crystal; symmetry; case; theory; result
Tm4Bi2UO12; P-1; temperature: 300; Boltzmann equation in PET-OMat, on a structure that the potential relaxed and DFT didn't; "relative coherence contribution to the lattice thermal conductivity at 300 K (BTE, machine-learned potential) 20 %; MLIP-BTE ratio of four-phonon to total scattering for heat-conducting modes at T = 300 K 6 %; thermal-conductivity-weighted median phonon mean free path at 300 K from the BTE with a machine-learning interatomic potential 19.4 nm"
Rb2AgSb; Cmcm; temperature: 300; Boltzmann equation in PET-MAD, on a structure that the potential relaxed and DFT didn't; "relative coherence contribution to the lattice thermal conductivity at 300 K (BTE, machine-learned potential) 16 %; MLIP-BTE ratio of four-phonon to total scattering for heat-conducting modes at T = 300 K 22 %; thermal-conductivity-weighted median phonon mean free path at 300 K from the BTE with a machine-learning interatomic potential 9.9 nm"
columbite-type SnO2; -; temperature: 300; Boltzmann equation in PET-MAD, on a structure that the potential relaxed and DFT didn't; "relative coherence contribution to the lattice thermal conductivity at 300 K (BTE, machine-learned potential) 1 %; MLIP-BTE ratio of four-phonon to total scattering for heat-conducting modes at T = 300 K 3 %; thermal-conductivity-weighted median phonon mean free path at 300 K from the BTE with a machine-learning interatomic potential 97.8 nm"
BaBe4O5; Fmm2; temperature: 300; Boltzmann equation in PET-MAD, on a structure that the potential relaxed and DFT didn't; "relative coherence contribution to the lattice thermal conductivity at 300 K (BTE, machine-learned potential) 3 %; MLIP-BTE ratio of four-phonon to total scattering for heat-conducting modes at T = 300 K 5 %; thermal-conductivity-weighted median phonon mean free path at 300 K from the BTE with a machine-learning interatomic potential 11.2 nm"
scheelite-type SrZnF4; -; temperature: 300; Boltzmann equation in PET-MAD, on a structure that the potential relaxed and DFT didn't; "relative coherence contribution to the lattice thermal conductivity at 300 K (BTE, machine-learned potential) 34 %; MLIP-BTE ratio of four-phonon to total scattering for heat-conducting modes at T = 300 K 19 %; thermal-conductivity-weighted median phonon mean free path at 300 K from the BTE with a machine-learning interatomic potential 2.7 nm"
LiLuO2; Pnma; temperature: 300; Boltzmann equation in PET-MAD, on a structure that the potential relaxed and DFT didn't; "relative coherence contribution to the lattice thermal conductivity at 300 K (BTE, machine-learned potential) 6 %; MLIP-BTE ratio of four-phonon to total scattering for heat-conducting modes at T = 300 K 5 %; thermal-conductivity-weighted median phonon mean free path at 300 K from the BTE with a machine-learning interatomic potential 32.9 nm"
CaHgF4; Pmmn; temperature: 300; Boltzmann equation in PET-MAD, on a structure that the potential relaxed and DFT didn't; "relative coherence contribution to the lattice thermal conductivity at 300 K (BTE, machine-learned potential) 29 %; MLIP-BTE ratio of four-phonon to total scattering for heat-conducting modes at T = 300 K 12 %; thermal-conductivity-weighted median phonon mean free path at 300 K from the BTE with a machine-learning interatomic potential 5.2 nm"
RaPtF6; R-3; temperature: 300; Boltzmann equation in PET-MAD, on a structure that the potential relaxed and DFT didn't; "relative coherence contribution to the lattice thermal conductivity at 300 K (BTE, machine-learned potential) 7 %; MLIP-BTE ratio of four-phonon to total scattering for heat-conducting modes at T = 300 K 12 %; thermal-conductivity-weighted median phonon mean free path at 300 K from the BTE with a machine-learning interatomic potential 11.9 nm"
LaLuO3; R3c; temperature: 300; Boltzmann equation in PET-MAD, on a structure that the potential relaxed and DFT didn't; "relative coherence contribution to the lattice thermal conductivity at 300 K (BTE, machine-learned potential) 4 %; MLIP-BTE ratio of four-phonon to total scattering for heat-conducting modes at T = 300 K 4 %; thermal-conductivity-weighted median phonon mean free path at 300 K from the BTE with a machine-learning interatomic potential 66.0 nm"
LiSrSb; Pnma; temperature: 300; Boltzmann equation in PET-MAD, on a structure that the potential relaxed and DFT didn't; "relative coherence contribution to the lattice thermal conductivity at 300 K (BTE, machine-learned potential) 3 %; MLIP-BTE ratio of four-phonon to total scattering for heat-conducting modes at T = 300 K 19 %; thermal-conductivity-weighted median phonon mean free path at 300 K from the BTE with a machine-learning interatomic potential 25.4 nm"
scheelite-type PbWO4; I41/a; temperature: 300; Boltzmann equation in PET-MAD, on a structure that the potential relaxed and DFT didn't; "relative coherence contribution to the lattice thermal conductivity at 300 K (BTE, machine-learned potential) 26 %; MLIP-BTE ratio of four-phonon to total scattering for heat-conducting modes at T = 300 K 19 %; thermal-conductivity-weighted median phonon mean free path at 300 K from the BTE with a machine-learning interatomic potential 3.2 nm"
GaGeBO4; Pnma; temperature: 300; Boltzmann equation in PET-MAD, on a structure that the potential relaxed and DFT didn't; "relative coherence contribution to the lattice thermal conductivity at 300 K (BTE, machine-learned potential) 6 %; MLIP-BTE ratio of four-phonon to total scattering for heat-conducting modes at T = 300 K 4 %; thermal-conductivity-weighted median phonon mean free path at 300 K from the BTE with a machine-learning interatomic potential 39.5 nm"
calcite-type ScBO3; -; temperature: 300; Boltzmann equation in PET-MAD, on a structure that the potential relaxed and DFT didn't; "relative coherence contribution to the lattice thermal conductivity at 300 K (BTE, machine-learned potential) 3 %; MLIP-BTE ratio of four-phonon to total scattering for heat-conducting modes at T = 300 K 6 %; thermal-conductivity-weighted median phonon mean free path at 300 K from the BTE with a machine-learning interatomic potential 29.0 nm"
Y3ScO6; Ia-3; temperature: 300; Boltzmann equation in PET-MAD, on a structure that the potential relaxed and DFT didn't; "relative coherence contribution to the lattice thermal conductivity at 300 K (BTE, machine-learned potential) 10 %; MLIP-BTE ratio of four-phonon to total scattering for heat-conducting modes at T = 300 K 2 %; thermal-conductivity-weighted median phonon mean free path at 300 K from the BTE with a machine-learning interatomic potential 64.5 nm"
NaTlSe2; I-42d; temperature: 300; Boltzmann equation in PET-MAD, on a structure that the potential relaxed and DFT didn't; "relative coherence contribution to the lattice thermal conductivity at 300 K (BTE, machine-learned potential) 25 %; MLIP-BTE ratio of four-phonon to total scattering for heat-conducting modes at T = 300 K 30 %; thermal-conductivity-weighted median phonon mean free path at 300 K from the BTE with a machine-learning interatomic potential 6.2 nm"
BiScO4; Cmmm; temperature: 300; Boltzmann equation in PET-MAD, on a structure that the potential relaxed and DFT didn't; "relative coherence contribution to the lattice thermal conductivity at 300 K (BTE, machine-learned potential) 1 %; MLIP-BTE ratio of four-phonon to total scattering for heat-conducting modes at T = 300 K 5 %; thermal-conductivity-weighted median phonon mean free path at 300 K from the BTE with a machine-learning interatomic potential 50.0 nm"
Ce2SbON; Cmme; temperature: 300; Boltzmann equation in PET-OMat, on a structure that the potential relaxed and DFT didn't; "relative coherence contribution to the lattice thermal conductivity at 300 K (BTE, machine-learned potential) 3 %; MLIP-BTE ratio of four-phonon to total scattering for heat-conducting modes at T = 300 K 11 %; thermal-conductivity-weighted median phonon mean free path at 300 K from the BTE with a machine-learning interatomic potential 15.6 nm"
CsCdP; P4/nmm; temperature: 300; Boltzmann equation in PET-MAD, on a structure that the potential relaxed and DFT didn't; "relative coherence contribution to the lattice thermal conductivity at 300 K (BTE, machine-learned potential) 3 %; MLIP-BTE ratio of four-phonon to total scattering for heat-conducting modes at T = 300 K 17 %; thermal-conductivity-weighted median phonon mean free path at 300 K from the BTE with a machine-learning interatomic potential 13.8 nm"
LaPO4; P6222; temperature: 300; Boltzmann equation in PET-MAD, on a structure that the potential relaxed and DFT didn't; "relative coherence contribution to the lattice thermal conductivity at 300 K (BTE, machine-learned potential) 12 %; MLIP-BTE ratio of four-phonon to total scattering for heat-conducting modes at T = 300 K 15 %; thermal-conductivity-weighted median phonon mean free path at 300 K from the BTE with a machine-learning interatomic potential 12.9 nm"
MgZn2Se2S; P3m1; temperature: 300; Boltzmann equation in PET-MAD, on a structure that the potential relaxed and DFT didn't; "relative coherence contribution to the lattice thermal conductivity at 300 K (BTE, machine-learned potential) 2 %; MLIP-BTE ratio of four-phonon to total scattering for heat-conducting modes at T = 300 K 11 %; thermal-conductivity-weighted median phonon mean free path at 300 K from the BTE with a machine-learning interatomic potential 82.7 nm"
CuAlS2; I-42d; temperature: 300; Boltzmann equation in PET-MAD, on a structure that the potential relaxed and DFT didn't; "relative coherence contribution to the lattice thermal conductivity at 300 K (BTE, machine-learned potential) 3 %; MLIP-BTE ratio of four-phonon to total scattering for heat-conducting modes at T = 300 K 20 %; thermal-conductivity-weighted median phonon mean free path at 300 K from the BTE with a machine-learning interatomic potential 185.7 nm"
SrBe2As2; P-3m1; temperature: 300, grain: 50; Boltzmann equation in PET-MAD, on a structure that the potential relaxed and DFT didn't; "relative coherence contribution to the lattice thermal conductivity at 300 K (BTE, machine-learned potential) 1 %; MLIP-BTE ratio of four-phonon to total scattering for heat-conducting modes at T = 300 K 14 %; thermal-conductivity-weighted median phonon mean free path at 300 K from the BTE with a machine-learning interatomic potential 43.7 nm; average lattice thermal conductivity at 300 K for a grain size of 50 nm (BTE, machine-learning potential) 9.48 W/(m K)"
ZnCoRhO4; Imma; temperature: 300; Boltzmann equation in PET-MAD, on a structure that the potential relaxed and DFT didn't; "relative coherence contribution to the lattice thermal conductivity at 300 K (BTE, machine-learned potential) 1 %; MLIP-BTE ratio of four-phonon to total scattering for heat-conducting modes at T = 300 K 6 %; thermal-conductivity-weighted median phonon mean free path at 300 K from the BTE with a machine-learning interatomic potential 163.7 nm"
Na2BeSiO4; I-4; temperature: 300; Boltzmann equation in PET-MAD, on a structure that the potential relaxed and DFT didn't; "relative coherence contribution to the lattice thermal conductivity at 300 K (BTE, machine-learned potential) 11 %; MLIP-BTE ratio of four-phonon to total scattering for heat-conducting modes at T = 300 K 15 %; thermal-conductivity-weighted median phonon mean free path at 300 K from the BTE with a machine-learning interatomic potential 9.9 nm"
zircon-type TaBO4; -; temperature: 300; Boltzmann equation in PET-MAD, on a structure that the potential relaxed and DFT didn't; "relative coherence contribution to the lattice thermal conductivity at 300 K (BTE, machine-learned potential) 1 %; MLIP-BTE ratio of four-phonon to total scattering for heat-conducting modes at T = 300 K 3 %; thermal-conductivity-weighted median phonon mean free path at 300 K from the BTE with a machine-learning interatomic potential 179.1 nm"
2H-NaTaS2; -; temperature: 300; Boltzmann equation in PET-MAD, on a structure that the potential relaxed and DFT didn't; "relative coherence contribution to the lattice thermal conductivity at 300 K (BTE, machine-learned potential) 1 %; MLIP-BTE ratio of four-phonon to total scattering for heat-conducting modes at T = 300 K 14 %; thermal-conductivity-weighted median phonon mean free path at 300 K from the BTE with a machine-learning interatomic potential 62.6 nm"
Bi2MgPtO6; P21/c; temperature: 300; Boltzmann equation in PET-MAD, on a structure that the potential relaxed and DFT didn't; "relative coherence contribution to the lattice thermal conductivity at 300 K (BTE, machine-learned potential) 13 %; MLIP-BTE ratio of four-phonon to total scattering for heat-conducting modes at T = 300 K 5 %; thermal-conductivity-weighted median phonon mean free path at 300 K from the BTE with a machine-learning interatomic potential 38.9 nm"
NaTcO4; I41/a; temperature: 300; Boltzmann equation in PET-MAD, on a structure that the potential relaxed and DFT didn't; "relative coherence contribution to the lattice thermal conductivity at 300 K (BTE, machine-learned potential) 28 %; MLIP-BTE ratio of four-phonon to total scattering for heat-conducting modes at T = 300 K 21 %; thermal-conductivity-weighted median phonon mean free path at 300 K from the BTE with a machine-learning interatomic potential 3.3 nm"
SrGa2S4; I422; temperature: 300; Boltzmann equation in PET-MAD, on a structure that the potential relaxed and DFT didn't; "relative coherence contribution to the lattice thermal conductivity at 300 K (BTE, machine-learned potential) 5 %; MLIP-BTE ratio of four-phonon to total scattering for heat-conducting modes at T = 300 K 9 %; thermal-conductivity-weighted median phonon mean free path at 300 K from the BTE with a machine-learning interatomic potential 20.0 nm"
Ho4Si3S12; R3c; temperature: 300; Boltzmann equation in PET-OMat, on a structure that the potential relaxed and DFT didn't; "relative coherence contribution to the lattice thermal conductivity at 300 K (BTE, machine-learned potential) 43 %; MLIP-BTE ratio of four-phonon to total scattering for heat-conducting modes at T = 300 K 11 %; thermal-conductivity-weighted median phonon mean free path at 300 K from the BTE with a machine-learning interatomic potential 4.1 nm"
BaPdF4; I4/mcm; temperature: 300; Boltzmann equation in PET-MAD, on a structure that the potential relaxed and DFT didn't; "relative coherence contribution to the lattice thermal conductivity at 300 K (BTE, machine-learned potential) 12 %; MLIP-BTE ratio of four-phonon to total scattering for heat-conducting modes at T = 300 K 20 %; thermal-conductivity-weighted median phonon mean free path at 300 K from the BTE with a machine-learning interatomic potential 21.3 nm"
NaBi2InO6; P3; temperature: 300; Boltzmann equation in PET-MAD, on a structure that the potential relaxed and DFT didn't; "relative coherence contribution to the lattice thermal conductivity at 300 K (BTE, machine-learned potential) 24 %; MLIP-BTE ratio of four-phonon to total scattering for heat-conducting modes at T = 300 K 7 %; thermal-conductivity-weighted median phonon mean free path at 300 K from the BTE with a machine-learning interatomic potential 29.2 nm"